formula & space group & case & method & remark & result \\
\hline
reaction Ru(acac)2(CO)2* → Ru(CH3C(O)CHC(CH2)O)(acac)(CO)2* + H* on Ru(10-11) & - & acac: acetylacetonate & harmonic transition-state theory on r²SCAN+rVV10//rev-vdW-DF2 & the same calculation in rev-vdW-DF2 missed its lab check on barriers; close to its periodic image, so may depend on the cell's size & log10 of the forward rate constant in s⁻¹ at 200 °C 12.1; log10 of the forward rate constant in s⁻¹ at 300 °C 12.2; log10 of the forward rate constant in s⁻¹ at 400 °C 12.3; log10 of the site-normalized backward rate constant in s⁻¹ at unit coverages, 300 °C 3.0; log10 of the reactive sticking probability at 300 °C 0.0 \\
amorphous In-Ga-Zn oxide (In:Ga:Zn = 1:1:2) & - & H atom (neighbours Ga at 1.65 Å (which has 3 O), Zn at 1.96 Å (3 O); nearest O at 2.80 and 2.90 Å) at an O vacancy holding two H (charge +2; as one H on metal and a hydroxyl; the missing O was bonded to 1 Ga and 2 Zn; nearest metals Ga at 1.9 Å, Zn at 2.0 Å, Zn at 2.5 Å, Ga at 3.3 Å and Zn at 3.4 Å) & r²SCAN & such values missed their lab check, which had only other elements; a learned potential made the glass & ²H quadrupole coupling constant C_Q 0.061 MHz; quadrupolar asymmetry parameter ηQ 0.15 \\
amorphous In-Ga-Zn oxide (In:Ga:Zn = 1:1:4) & - & O atom (bonded to 2 In and 2 Zn; 2.76 Å from the defect) (the higher in shift of 2 such) at an O vacancy holding two H (charge 0; as two H on metals; the missing O was bonded to 2 In and 2 Zn; nearest metals In at 2.0 Å, Zn at 2.1 Å, Zn at 2.2 Å, In at 2.9 Å and Ga at 3.1 Å) & r²SCAN & not checked against measurements; a learned potential made the glass; with the core hole its sign may differ & O 1s XPS binding energy shift (initial-state approximation) referenced to the mean of all O sites in the defect-free film -0.04 eV; initial-state O 1s core-level binding energy shift relative to the same atom in the defect-free structure -0.04 eV \\
SiH3N(CH3)2* → SiH2N(CH3)2* + H* over Si-terminated CoSi2(111) in the presence of 6.3 CH2CHCH2 per nm² & - & 1.12 nm² surface supercell & harmonic transition-state theory on rev-vdW-DF2 & this method missed its lab check on clean surfaces' barriers; the surface itself rearranges; the search may have missed a lower arrangement of the layer; no saddle, and the path may rise further; may be too fast, as any rise to the separated fragments isn't counted & log10 of the forward rate constant in s⁻¹ at 200 °C -8.6; log10 of the forward rate constant in s⁻¹ at 300 °C -5.3; log10 of the forward rate constant in s⁻¹ at 400 °C -2.9; base-10 logarithm of the reaction probability per incident gas molecule at 300 °C, if not blocked by the layer -18.4 \\
diffusion of the pair of substitutional Sb and a vacancy on Si sites along the (101) twin boundary in C54 TiSi2 & - & a shortest, c longest & RPBE & not checked against measurements & ΔEm ([010]) 1.84 eV; ΔEm ([-101]) 1.53 eV; minimum migration barrier over directions, relative to the bulk value 0.63 eV; migration barrier in the easiest direction minus the bulk's, plus the segregation energy -0.39 eV \\
near-interface N_O plus H in an a-SiO2/a-InGaZnO4 stack & - & 1.3 Å into the a-InGaZnO4 from interface 1 & HISS & one site in one model; a metastable level in HSE06; the passivant doesn't stay bonded at the defect; its depth differs with its charge; the same calculation in HSE06 missed its lab check & thermodynamic transition level ε(+2/+1) relative to the valence band maximum of amorphous InGaZnO4 1.42 eV; thermodynamic transition level ε(+1/0) relative to the valence band maximum of amorphous InGaZnO4 2.06 eV \\
NH2O⁻ attack on a GeH3-SiH3 cluster representing SiGe with Ge–Si bond rupture in aqueous medium & - & direct mechanism with no adduct intermediate, 3 additional explicit waters, etchant concentration 1 mol/L & LC-ωPBE-D3(BJ)/SMD//B3LYP-D4 & this method missed its lab check; ωB97M-V's barriers for Ge and SiGe are far above those from measured etch rates & ΔG‡ at 25 °C (maximum rise in G from the reactants or any prior minimum) 129.7 kJ mol⁻¹; lg(k/s⁻¹) per bond from Eyring theory at 25 °C and c(etchant) = 1 mol/L -9.9 \\
reaction AlH(CH3)2* → AlH(CH3)* + CH3* on Al-terminated γ-TiAl(110) precovered with 7.3 I per nm² & - & 1.37 nm² surface supercell & r²SCAN+rVV10//rev-vdW-DF2 & the same calculation in rev-vdW-DF2 missed its lab check on clean surfaces' barriers; the layer has a lower arrangement that the search missed; the barrier may be too high, as the path starts above the reactants' lowest state; the surface itself rearranges; counts from the reactant's rearranged layer; the top may be too high, as its layer is in a higher form than the reactant's; the search may have missed a lower arrangement of the layer; may include a further rebuilding of the surface; no saddle was found on the path; the slab's lower magnetic state isn't used; it binds differently on the clean surface; the clean surface's value is doubtful & E_top − E_top(clean surface) for the proposed reaction path, both vs. gas phase 1.27 eV \\
theta-Al2O3 & C2/m & N on O's site next to N on O's site, charge +1, spin 1/2, on the O site with 3 Al at a mean 1.79 Å and the O site with 3 Al at a mean 1.79 Å, about C2h symmetry & r²SCAN on HSE06 geometries & this charge is never the stable one & total spin population on the Al atoms 0.11 electrons; total spin population on the N atoms 0.77 electrons; total spin population on the O atoms 0.11 electrons \\
baddeleyite-type HfO2 & - & N–vacancy complex (N(O)–V(O)), O sites with 4 Hf ligands, mean bond length 2.20 Å, and 3 Hf ligands, mean bond length 2.08 Å, net spin moment 1 μB when the charge is 0 and 0 μB when it is -1, metastable geometry at charge -1 & HISS + one-dimensional multiphonon theory with HSE06 coupling & such values missed their lab check badly, and real capture can be far faster & σn (direct multiphonon, 300 K, q = 0) 2e-16 cm² \\
(110)-oriented germanium in which every top surface atom carries one H atom & - & etch step (*Ge)(*GeH)2GeH + H2(g) → (*GeH)2GeH2 + *GeH (H2 breaking the Ge-Ge back bond), 1.36 nm² supercell & r²SCAN+rVV10 & - & dipole change Δμ per cell along the outward surface normal (TS minus starting surface) 0.25 e Å; dipole change Δμ per cell along the outward surface normal (adsorbed-product state minus starting surface) -0.04 e Å \\
zircon-type HfSiO4 & - & Si-on-Hf antisite, M_tot = 1 μ_B at q = -1, M_tot = 0 μ_B at q = -2 & HISS & such values missed their lab check & emission bandwidth at 0 K for hole capture by a center of charge -2 0.71 eV \\